Simulation summary

VN (P$\bar{6}$m2), Ru dissolved, chemical-potential range limited by precipitation of the pure elements or by vacancies forming spontaneously, without other compounds as competing phases; optB86b-vdW on r²SCAN geometries (remark: the same calculation in r2SCAN missed its lab check); equilibrium activation energy of diffusion by V vacancies, from its most stable site (V-rich): 7.13 eV; equilibrium activation energy of diffusion by V vacancies, from its most stable site (N-rich): 4.39 eV